Simulation summary

At the ωB97M-V//ωB97X-D3(BJ) level, the gas-phase dissociation AlMe2(OH) → AlMe2 + OH (remark: not checked against measurements) shows a bond dissociation energy (BDE) at 0 K of 5.68 eV.
At the ωB97M-V//ωB97X-D3(BJ) level, the gas-phase dissociative electron attachment e⁻ + SiH3(SMe) → SiH2(SMe)⁻ + H (remark: not checked against measurements) shows a thermochemical threshold at 0 K of 2.08 eV.